1. Y4Co3Ga16 (space group P4/mmm, No. 123): r2SCAN middle principal plasma frequency normalised by the highest 1, solar absorptance of a flat surface 41 %, light transmittance τ_v of a layer of thickness 10 nm under daylight illumination 14 %, quasi-static Q_LSPR (−ε_1/ε_2) at 633 nm 0.00, reflectance at 633 nm 58 %, polarization contrast in reflectance at 633 nm 5 points
2. Zr2ZnAl3 (space group R-3m): r2SCAN+rVV10 middle principal plasma frequency normalised by the highest 1, solar absorptance of a flat surface 45 %, light transmittance τ_v of a layer of thickness 10 nm under daylight illumination 19 %, quasi-static Q_LSPR (−ε_1/ε_2) at 1550 nm 0.00, reflectance at 1550 nm 58 %, polarization contrast in reflectance at 1550 nm 5 points
3. Hf4CO (space group P21/c): r2SCAN+rVV10 middle principal plasma frequency normalised by the highest 0.68, solar absorptance of a flat surface 49 %, light transmittance τ_v of a layer of thickness 10 nm under daylight illumination 35 %, quasi-static Q_LSPR (−ε_1/ε_2) at 633 nm 0.00, reflectance at 633 nm 47 %, polarization contrast in reflectance at 633 nm 9 points
4. La3Ga3Al (space group Imm2): r2SCAN+rVV10 middle principal plasma frequency normalised by the highest 0.62, solar absorptance of a flat surface 48 %, light transmittance τ_v of a layer of thickness 10 nm under daylight illumination 23 %, quasi-static Q_LSPR (−ε_1/ε_2) at 633 nm 0.00, reflectance at 633 nm 50 %, polarization contrast in reflectance at 633 nm 3 points
5. Li6Sr5 (space group Cmmm, No. 65): r2SCAN middle principal plasma frequency normalised by the highest 0.81, solar absorptance of a flat surface 14 %, light transmittance τ_v of a layer of thickness 10 nm under daylight illumination 75.9 %, quasi-static Q_LSPR (−ε_1/ε_2) at 555 nm 4.08, reflectance at 555 nm 84 %, polarization contrast in reflectance at 555 nm 2 points
6. V6FeGe (space group Pm-3, No. 200): r2SCAN middle principal plasma frequency normalised by the highest 1, solar absorptance of a flat surface 34 %, light transmittance τ_v of a layer of thickness 200 nm under daylight illumination 0.00 %, quasi-static Q_LSPR (−ε_1/ε_2) at 555 nm 0.17, reflectance at 555 nm 62 %, polarization contrast in reflectance at 555 nm 0 points
7. Ta2VC3 (space group C2/m, No. 12): r2SCAN middle principal plasma frequency normalised by the highest 0.89, solar absorptance of a flat surface 40 %, light transmittance τ_v of a layer of thickness 200 nm under daylight illumination 0.00 %, quasi-static Q_LSPR (−ε_1/ε_2) at 555 nm 0.00, reflectance at 555 nm 43 %, polarization contrast in reflectance at 555 nm 2 points
8. Y5Si3H (space group P63/mcm, No. 193): r2SCAN middle principal plasma frequency normalised by the highest 0.68, solar absorptance of a flat surface 55 %, light transmittance τ_v of a layer of thickness 200 nm under daylight illumination 0.00 %, quasi-static Q_LSPR (−ε_1/ε_2) at 555 nm 0.00, reflectance at 555 nm 43 %, polarization contrast in reflectance at 555 nm 0 points
9. Si2TeSe (space group Pm, No. 6): r2SCAN+rVV10 (remark: only rough, in a semimetal) middle principal plasma frequency normalised by the highest 0.79
10. ZrNbC2 (space group I41/amd, No. 141): r2SCAN middle principal plasma frequency normalised by the highest 1, solar absorptance of a flat surface 48 %, light transmittance τ_v of a layer of thickness 10 nm under daylight illumination 48 %, quasi-static Q_LSPR (−ε_1/ε_2) at 633 nm 0.00, reflectance at 633 nm 28 %, polarization contrast in reflectance at 633 nm 1 points
11. Fe4Al3 (space group I4/mmm): r2SCAN middle principal plasma frequency normalised by the highest 1, solar absorptance of a flat surface 40 %, light transmittance τ_v of a layer of thickness 10 nm under daylight illumination 25 %, quasi-static Q_LSPR (−ε_1/ε_2) at 250 nm 0.21, reflectance at 250 nm 44 %, polarization contrast in reflectance at 250 nm 3 points
12. Hf4TiN4 (space group I4/m): r2SCAN middle principal plasma frequency normalised by the highest 1, solar absorptance of a flat surface 37 %, light transmittance τ_v of a layer of thickness 10 nm under daylight illumination 23 %, quasi-static Q_LSPR (−ε_1/ε_2) at 633 nm 0.31, reflectance at 633 nm 67 %, polarization contrast in reflectance at 633 nm 15 points